Calculated properties

amorphous mixed oxide of indium, gallium and zinc in the atomic proportions 3:2:1, O atom (neighbours Ga at 1.83 Å (which has 3 O), Ga at 1.88 Å (4 O), Zn at 2.01 Å (4 O); 1.74 Å from the defect) at an O vacancy (charge 0; the missing O was bonded to 1 In, 1 Ga and 1 Zn; nearest metals Zn at 2.1 Å, In at 2.3 Å, Ga at 2.5 Å, Ga at 2.6 Å and Zn at 3.2 Å), broadening of 1 eV, energy axis shifted so the ZnO peak matches experiment
functional: r²SCAN with half a core hole
remark: such values missed their lab check; a learned potential made the glass
leading-edge position of the O K-edge XAS at σ_abs = 0.25 Mb: 531.70 eV
centroid energy of the O K-edge absorption spectrum between 528 and 548 eV: 539.48 eV
O K-edge XANES peak energy (peak 1 of 4): 537.2 eV
O K-edge XAS peak position (peak 2 of 4): 540.2 eV
position of the 3rd of 4 oxygen K-edge X-ray absorption peaks: 543.6 eV
O K-edge XANES peak energy (peak 4 of 4): 545.2 eV